Simulation summary

With LAK on r2SCAN geometries, we obtain for a Ga atom (bonded to 4 O; 3.49 Å from the defect) at interstitial H (charge +1; as a hydroxyl; nearest metals Ga at 2.4 Å, Zn at 2.4 Å, Zn at 2.5 Å, Zn at 2.9 Å and Zn at 3.0 Å) in amorphous Ga-Zn oxide (Ga:Zn = 1:2) (remark: such values missed their lab check; a learned potential made the glass; includes a lasting rearrangement of the glass) a quadrupole coupling C_Q of ⁷¹Ga of -22.6 MHz.
Calculations on the H–F complex (H_i–F_O) in HfO2 in Pca2_1 (charge -2, at a 3-fold site of O, C1 symmetry, local vibrational mode: the highest of 3) with r²SCAN yield a harmonic wavenumber of 1731 cm-1, a harmonic wavenumber (96-site cell, one k-point) of 1743 cm-1 and a harmonic wavenumber (D in place of the defect's H) of 1233 cm-1.
With TASK on r2SCAN+rVV10 geometries, we obtain for a shorted capacitor of polar (Pca21) Hf0.5Zr0.5O2 (001) between Ta-ended TaN(111) electrodes (8 cation planes thick, ordered alloy, rock-salt TaN strained to fit the film, abrupt single-domain model, polarization counted from cubic fluorite, with 1/2 O added for each outermost cation at its top interface, polarized toward the top interface) (remark: not checked against measurements; an electrode reconstructed) an out-of-plane electric field in the film (negative if it opposes the polarization) of 0.5 MV/cm.
Calculations on a C atom (in C2H6N; bonded to 3 H and N; one of 4 alike) of the adsorbed product of the step Ti(NMe2)3* → Ti(NMe2)2* + NMe2* (earlier: Ti(NMe2)4 dissociates at its bond to NMe2) on clean (110) surface of tungsten (at a coverage of 0.88/nm²) with PBEsol ΔSCF on r2SCAN+rVV10 geometries (remark: its lab check passed, but had no case like this; the product may have lower forms) yield a core-level C 1s binding energy (from the Fermi level, calibrated to one measured line) of 285.33 eV.
Calculations on the etch step (*Si)2(*SiI)SiI + Br(g) → (*Si)2SiIBr + *SiI• (Br• breaking the Si-Si dimer bond) on mono-I-terminated Si(100)-(2×1) (one I bonded to each dimer atom) (1.18 nm² supercell) with HSE06-D3(BJ)//r2SCAN+rVV10 (remark: not checked against measurements; includes the strain of a crowded layer; other bonds change too; without the halogen atom's spin-orbit coupling) yield a reaction energy (from the separated reactants to the product, at the best site found) of 0.00 eV.
With r²SCAN, we obtain for an O atom (bonded to 2 Ga and 1 Zn; 3.47 Å from the defect) at interstitial H (charge -1; as a hydroxyl; nearest metals Ga at 2.3 Å, Ga at 2.4 Å, Ga at 2.6 Å, Ga at 2.7 Å and Zn at 3.1 Å) in amorphous Ga-Zn oxide (Ga:Zn = 5:1) (remark: such values missed their lab check; a learned potential made the glass; metals trap two of the electrons) a quadrupole coupling C_Q of ¹⁷O of 6.20 MHz and a field-gradient asymmetry η of 0.19.
With HSE06 on r2SCAN geometries, we obtain for a Ga atom (bonded to 4 O; 3.02 Å from the defect) at an O vacancy holding one H (charge -1; as H on metal; the missing O was bonded to 3 Ga; nearest metals Ga at 1.7 Å, Ga at 1.8 Å, Ga at 2.2 Å, In at 3.2 Å and Ga at 3.4 Å) in a-InGaO (In:Ga = 1:5) (remark: such values missed their lab check; a learned potential made the glass; metals trap two of the electrons, and in HSE06 such forms are almost never as stable as charge +1) a quadrupole coupling C_Q of ⁷¹Ga of 15.3 MHz.
With r²SCAN, we obtain for the (11-20) surface of Mg in P63/mmc (15.9 Å slab, relaxed in the 1×1 cell, cut between atomic planes 1.59 Å apart, for the Mg atom 1.46 Å below the outermost atom) an outward displacement from the bulk site of 0.05 Å, a lateral displacement from the bulk site of 0.02 Å and a shortest Mg-Mg distance of 3.112 Å.
Calculations on aluminum cluster (n = 6) on a monolayer MoTe2 support (unreacted with the surface) with r2SCAN+rVV10 (remark: this method missed its lab check) yield an energy of the heaped or upright form less the flat-lying form of -0.79 eV.
With ωB97M-V/C-PCM//B3LYP-D4, we obtain for the tin-oxo resist model compound Sn(CH3)2(OH)-OSn(OH)2CH3 undergoing Sn–O cleavage by HCl in aqueous medium (3 extra explicit H2O, [preassociated etchant] = 1 M, via initial coordination of the entering group to the metal) (remark: this method missed its lab check; includes the metal's uptake of water; the metal may hold too few waters; forms with a further bridge, which can be much lower, were left out) a Gibbs energy of the reactant complex relative to the separated reactants (25 °C) of -72.0 kJ/mol, a Gibbs energy of the intermediate relative to the separated reactants (with the bond whole and a new group other than water on the metal, 25 °C) of -69.2 kJ/mol and a Gibbs energy of the product complex relative to the separated reactants (25 °C) of -59.9 kJ/mol.
With finite-field PBEsol, we obtain for those unreacted Ge-H bonds that were held in place (3 per cell) around the step Ge-H* + Hf(NEtMe)4 → Ge-Hf(NEtMe)3* + HNEtMe on (2×1)-reconstructed Ge(100) surface with each dimer atom capped by a single H (1.3 nm² surface cell) (remark: not checked against measurements; the product may have lower forms; each bond is taken as a local mode) a summed infrared intensity of their stretches (after the step, field normal to the surface) of 53 km/mol.
Calculations on the band of the symmetric C-H stretch of CH3 bonded to O (3 modes per cell) at the reacting site before the step O-Hf(OMe)3* → O-HfH(OMe)2* + H2C=O (earlier: Hf(OMe)4 monomer binds at O-H and loses OMe as MeOH) on α-cristobalite SiO2(101) slab bearing 4.9 single silanols (≡Si-OH) per square nanometer of surface (1.6 nm² surface cell) with GGA-PBEsol (remark: not checked against measurements) yield an infrared intensity (per cell, field normal to the surface) of 100 km/mol.
With r2SCAN+rVV10, we obtain for a 3-atom Bi cluster on a free monolayer of MoS2, with one top S in 16 missing (lowest form found, unreacted with the surface) (remark: this method missed its lab check; each separated part has a vacancy of its own) a binding energy per atom against isolated adatoms (positive if bound) of -0.88 eV and an energy to detach one atom as an isolated adatom of -0.67 eV.
Calculations on the addition MoOCl3(g) + N2H4(g) → Mo(NH2NH)(OH)Cl3(g) with ωB97X-D3(BJ) yield a Hirshfeld charge on the Mo in the first reactant of 0.76 e, a H-N distance (reacting bond in the second reactant) of 1.02 Å and a H-N Mayer bond order (reacting bond in the second reactant) of 0.99.
Calculations on an O atom (bonded to 3 Ga; 3.81 Å from the defect) at an O vacancy (charge +2; the missing O was bonded to 3 Ga; nearest metals Ga at 1.6 Å, Ga at 2.0 Å, Ga at 2.1 Å, Ga at 3.6 Å and Ga at 3.6 Å) in Ga2O3 in the amorphous state with r²SCAN (remark: such values missed their lab check; a learned potential made the glass; includes a lasting rearrangement of the glass) yield a quadrupole coupling C_Q of ¹⁷O of 6.68 MHz and a field-gradient asymmetry η of 0.52.
With ωB97M-V//r2SCAN+rVV10, we obtain for the ligand transfer F* + Si(CH3)4 → CH3* + SiF(CH3)3, which hands CH3 to a top Ga atom (originally bonded to 3 N and 3 F) on GaN(0001) with 75 % F coverage relative to top-layer Ga (1.40 nm² supercell) (remark: not checked against measurements; the polar slab has an unscreened field) an energy of the most strongly bound state found (relative to the separated reactants) of -2.20 eV.
Calculations on HF/hydroxylated m-ZrO2(001), θ(HF) = 5.6 nm⁻², bridging OH before adsorption 7.5 nm⁻² (1.07 nm² supercell) with r2SCAN+rVV10 (remark: a lower structure may exist; a rebuilt layer, which a real surface needn't reach) yield a number of broken back bonds in the cell of 2.
With GGA-PBEsol, we obtain for the band of the N-H stretch of hydrogen-bonded NH bonded to two Si (one mode per cell) at the reacting site after the step N-H* + B2H6 → N-B2H5* + H2 on β-Si3N4(0001) surface terminated with 6.0 NH2 and 6.0 NH per nm² (1.5 nm² surface cell) (remark: not checked against measurements; the product may have lower forms) an infrared intensity (per cell, field normal to the surface) of 32 km/mol.
With LAK on r2SCAN geometries, we obtain for a Zn atom (bonded to 4 O; 3.87 Å from the defect) at interstitial H (charge -1; as a hydroxyl; nearest metals Zn at 2.5 Å, Zn at 2.5 Å, Zn at 2.6 Å, Zn at 2.7 Å and In at 2.9 Å) in a-InZnO (In:Zn = 1:5) (remark: such values missed their lab check; a learned potential made the glass; it may ionize in a larger cell; metals trap two of the electrons, and in HSE06 such forms are almost never as stable as charge +1; includes a lasting rearrangement of the glass) a quadrupole coupling C_Q of ⁶⁷Zn of -19.9 MHz.
Calculations on gaseous La(NH2) (name: amidolanthanum) with binary-encounter-Bethe (BEB) theory on G0W0 levels//ωB97X-D3(BJ) (remark: not checked against measurements) yield a total electron-impact ionization cross section at 8 eV of 3.21 Å², a total electron-impact ionization cross section at 10 eV of 4.99 Å², a total electron-impact ionization cross section at 12 eV of 6.41 Å², a total electron-impact ionization cross section at 15 eV of 8.03 Å², a total electron-impact ionization cross section at 20 eV of 9.70 Å² and a total electron-impact ionization cross section at 30 eV of 11.1 Å².
Calculations on the product adduct of the vapor-phase abstraction step Hf(CH3O)4 + O → Hf(CH3O)3(HCHO) + OH (in the S = 1 spin state) with ωB97X-D3(BJ) yield a C-H distance (bond that the reaction breaks) of 4.36 Å, a C-H Mayer bond order (bond that the reaction breaks) of 0.00, a O-H distance (bond that the reaction forms) of 0.96 Å and a O-H Mayer bond order (bond that the reaction forms) of 0.96.
Calculations on the gas-phase dissociation Y(NH2)(OiPr)2 → Y(NH2)(OiPr) + OiPr with B2GP-PLYP-D3(BJ)//ωB97X-D3(BJ) (remark: not checked against measurements) yield a bond dissociation energy at 0 K of 4.93 eV.
With RPBE on r2SCAN geometries, we obtain for vacancy-mediated Sc diffusion in TaN in P-62m (on the Ta sublattice, in a pair with one Ta vacancy) (remark: the same calculation in r2SCAN missed its lab check; may not be converged with the cell's size) an activation energy of diffusion at a fixed vacancy concentration of 3.99 eV.
With r²SCAN, we obtain for substitutional Ba on the Li site in ferroelectric LiNbO3 a distance from the Ba atom to its nearest neighbour, O (charge +1) of 2.38 Å and a displacement of the Ba atom from the lattice site (charge +1) of 0.58 Å.
With HSE, we obtain for F at an interstitial site in luzonite-type Ga3AlAs4 (alloy with an ordered atomic arrangement) a distance from the F atom to its nearest neighbour, Al (charge +1) of 1.76 Å and a distance from the F atom to its nearest neighbour, Al (charge -1) of 1.82 Å.
With HSE06 on r2SCAN geometries, we obtain for tin interstitial in amorphous Si2N2O (q = +2 e, Fermi level in mid-gap, arithmetic mean over the global-minimum sites of the cells) (remark: not checked against measurements; a learned potential made the glass; the guest binds to a flaw of the glass in some cells) a solution energy (against a free Sn atom) of -0.32 eV.
With HSE06 on r2SCAN geometries, we obtain for GaN (P63mc) with Sb on 6.25% of the N sites (2.7×10²¹ cm⁻³) (periodic array of neutral dopants, at the undoped r2SCAN lattice, no spin-orbit coupling) (remark: not checked against measurements) a number of free carriers per dopant in the host's bands of 0.00, a calculated band gap of the undoped host of 3.199 eV and a calculated gap between the doped cell's filled and empty bands (at the sampled k-points) of 0.782 eV.
With r²SCAN, we obtain for layered hexagonal AlN co-doped with 8.33 cat% Sr and 8.33 cat% Sn, held flat (unstressed, disorder represented by a single Al40Sr4Sn4N48 quasirandom cell) (remark: not checked against measurements) an energy relative to the wurtzite phase of 317.1 meV per formula unit.
With r2SCAN-D4/SMD//B3LYP-D4, we obtain for aqueous acid attack by H3O⁺ on cluster-modeled low-k organosilicate (Si(CH3)(OH)2-CH3) with hydrolytic Si-C bond rupture (dissociative mechanism, 3 additional explicit waters, etchant concentration 1 mol/L) (remark: this method missed its lab check; the change with temperature is unreliable; probably too high, as the hydronium must stay beside the bond) a log10 of the Eyring rate per bond in s⁻¹ (80 °C, 1 mol/L of etchant) of -10.2 and a log10 of the Eyring rate per bond in s⁻¹ (160 °C, 1 mol/L of etchant) of -7.7.
Calculations on thermal ALD of Al3Sc on Al/Sc-terminated Al3Sc(111) from Sc(Me-amd)3, then Al(CH3)2Cl, then H2 (doses: 10 Pa for 2 s then 100 Pa for 10 s then 100 Pa for 10 s, with 5 s purges, Me-amd: N,N'-dimethylacetamidinate) with a mean-field microkinetic model on rev-vdW-DF2 (worse than guessing on published processes) (remark: this model missed its lab check; the precursor already loosens a ligand as it lands; the model has no sink for the precursor's carbon, so any that stays limits growth; saturation is unsure, as dense layers rebuild the surface; the cycles deposit an excess of the co-reactant's metal, with solid AlN favoured; the co-reactant alone keeps depositing its own metal) yield a net Al growth per cycle (400 °C) of 6.3 atoms/nm² and a net Sc growth per cycle (400 °C) of 0.00 atoms/nm².
Calculations on interstitial O near the interface of amorphous SiO2 on amorphous InGaZnO4 (1.8 Å into the amorphous SiO2 from interface 1, bonded to 2 Si at charge +2, bonded to 2 Si at charge -2) with r²SCAN (remark: one site in one model; the same calculation in HSE06 missed its lab check) yield an effective correlation energy U (charge -1) of 0.33 eV.
With RPBE//rev-vdW-DF2, we obtain for cleavage of SiH3Cl* into SiH3* and Cl* on CsCl-structured RuSi(110) with Ru/Si termination and 7.2 preadsorbed Cl per nm² (supercell area of 0.97 nm²) (remark: the layer rearranges into a higher form than its reference, and a lower one may exist; the saddle has no imaginary mode on a rigid slab; the surface itself rearranges; the reactant is unbound in this method, so this means little) an activation barrier from the adsorbed reactant of 1.15 eV.